At the HSE06 ΔSCF on r2SCAN+rVV10 geometries level, a C atom (in C5H5Ni; bonded to H and 2 C; one of 3 alike) of the adsorbed product of the step N-H* + NiCp2 → N-Ni(C5H5)* + CpH on β-Si3N4(0001) with 6.0 NH2 and 6.0 NH per nm² (coverage 0.67 per nm²) (remark: its lab check passed, but had no case like this; the product may have lower forms) shows a core-level C 1s binding energy (from the vacuum level of the adsorbate-free surface, calibrated to one measured line) of 287.20 eV.